First-principles data

one V atom on a free-standing 1H-WS2 monolayer with an S tetravacancy, two adjacent sites vacant in both the top and bottom faces
functional: r2SCAN+rVV10
remark: this method missed its lab check
energy relative to the free atom (at the transition state for passing through): -2.15 eV
energy relative to bulk V (at the transition state for passing through): 2.76 eV
energy relative to an adatom on the pristine sheet (at the transition state for passing through): -0.21 eV

1T-TiS2 monolayer, free-standing, with adjacent upper-face and lower-face S vacancies at minimum separation and one Hf atom
functional: rev-vdW-DF2 on r2SCAN+rVV10 geometries
remark: the same calculation in r2SCAN+rVV10 missed its lab check; the empty opening is metastable
energy relative to the free atom (at the transition state for passing through): -5.75 eV
energy relative to an adatom on the pristine sheet (at the transition state for passing through): 0.91 eV

Sn adatom on a free-standing 1H-MoS2 monolayer with a V_S2 column vacancy (top and bottom S of the same column missing)
functional: r2SCAN+rVV10
remark: this method missed its lab check
energy relative to the free atom (at the transition state for passing through): 0.63 eV

single N atom on free-standing single-layer 1H-WS2 with a monovacancy in the upper S plane
functional: rev-vdW-DF2 on r2SCAN+rVV10 geometries
remark: r2SCAN+rVV10 missed the one such barrier measured; a lower path may be missing; partly strain, at r2SCAN+rVV10's lattice constant
energy relative to the free atom (at the transition state for passing through): 0.87 eV
energy relative to ½ N2 (at the transition state for passing through): 5.99 eV
energy relative to an adatom on the pristine sheet (at the transition state for passing through): 2.11 eV

one Cd atom on free-standing monolayer 1H-MoTe2 with two Te vacancies, one in each face and as close as they can be
functional: HSE06+rVV10 on r2SCAN+rVV10 geometries
remark: the same calculation in r2SCAN+rVV10 missed its lab check; may not be converged
energy relative to the free atom (at the transition state for passing through): -0.39 eV
energy relative to an adatom on the pristine sheet (at the transition state for passing through): -0.11 eV

single Cl atom on free-standing single-layer 1H-WS2 with a monovacancy in the upper S plane
functional: r2SCAN+rVV10
remark: r2SCAN+rVV10 missed the one such barrier measured; bonds of the sheet break open
energy relative to the free atom (at the transition state for passing through): 5.04 eV
energy relative to ½ Cl2 (at the transition state for passing through): 6.33 eV
energy relative to an adatom on the pristine sheet (at the transition state for passing through): 5.84 eV

one H atom on free-standing monolayer 1H-MoS2 with two S vacancies, one in each face and as close as they can be
functional: r2SCAN+rVV10
remark: r2SCAN+rVV10 missed the one such barrier measured
energy relative to the free atom (at the transition state for passing through): -2.44 eV
energy relative to ½ H2 (at the transition state for passing through): -0.11 eV
energy relative to an adatom on the pristine sheet (at the transition state for passing through): -1.68 eV

one Br atom on a free-standing hexagonal BN monolayer with one N atom and its three nearest neighbours removed and each of the 6 pore-edge atoms saturated by one H
functional: r2SCAN+rVV10
remark: not checked against measurements; roughly relaxed, and needn't be a minimum or a saddle
energy relative to the free atom (held at the neck of the widest channel): 1.33 eV

one N atom on a suspended h-BN monolayer with a V_B whose 3 rim atoms are O-substituted
functional: HSE06-D3(BJ) on r2SCAN+rVV10 geometries
remark: r2SCAN+rVV10 missed the one such barrier measured; the highest hop lies on one face, not in the crossing; the top is a crossing of two spin states, not a saddle; changing places with one of the sheet's atoms may be far easier; partly strain, at r2SCAN+rVV10's lattice constant
energy relative to the free atom (at the transition state for passing through): 1.01 eV
energy relative to ½ N2 (at the transition state for passing through): 5.89 eV
energy relative to an adatom on the pristine sheet (at the transition state for passing through): 1.22 eV

one Cl guest atom on suspended monolayer graphene with a V_2 vacancy in which the 4 rim carbons are replaced by N
functional: HSE06-D3(BJ) on r2SCAN+rVV10 geometries
remark: r2SCAN+rVV10 missed the one such barrier measured; partly strain, at r2SCAN+rVV10's lattice constant
energy relative to the free atom (at the transition state for passing through): 2.70 eV
energy relative to ½ Cl2 (at the transition state for passing through): 4.02 eV
energy relative to an adatom on the pristine sheet (at the transition state for passing through): 3.38 eV

free-standing monolayer h-BN with a four-atom hole (one N and its three neighbours) whose 6 rim atoms each carry one H, plus one adsorbed Sc atom
functional: r2SCAN+rVV10
remark: this method missed its lab check
energy relative to the free atom (at the transition state for passing through): 0.23 eV
energy relative to bulk Sc (at the transition state for passing through): 4.42 eV
energy relative to an adatom on the pristine sheet (at the transition state for passing through): 0.88 eV

one fluorine atom on free-standing monolayer hexagonal BN with a six-atom pore (one missing hexagon)
functional: r2SCAN+rVV10
remark: not checked against measurements; roughly relaxed, and needn't be a minimum or a saddle
energy relative to the free atom (held at the neck of the widest channel): -1.29 eV

one O atom on free-standing monolayer h-BN with a four-atom hole (one N and its three neighbours) whose 6 rim atoms are replaced by O
functional: RPBE-D3(0) on r2SCAN+rVV10 geometries
remark: r2SCAN+rVV10 missed the one such barrier measured; the top is that of leaving the landing site, not of the opening itself; changing places with one of the sheet's atoms may be far easier; partly strain, at r2SCAN+rVV10's lattice constant
energy relative to the free atom (at the transition state for passing through): -0.06 eV
energy relative to ½ O2 (at the transition state for passing through): 2.82 eV
energy relative to an adatom on the pristine sheet (at the transition state for passing through): 1.55 eV

one Se atom on free-standing graphene with a 21.8° tilt boundary of pentagons and heptagons
functional: RPBE-D3(0) on r2SCAN+rVV10 geometries
remark: r2SCAN+rVV10 missed the one such barrier measured; bonds of the sheet break open; partly strain, at r2SCAN+rVV10's lattice constant
energy relative to the free atom (at the transition state for passing through): 5.36 eV

Re single atom on pristine 1T-phase PtS2 monolayer, free-standing
functional: r2SCAN+rVV10
remark: this method missed its lab check; may not be converged
energy relative to the free atom (at the transition state for passing through): -3.20 eV

one B atom on free-standing monolayer h-BN with a six-atom hole (one ring) whose 6 rim atoms each carry one H
functional: r2SCAN+rVV10
remark: not checked against measurements; roughly relaxed, and needn't be a minimum or a saddle
energy relative to the free atom (held at the neck of the widest channel): 0.08 eV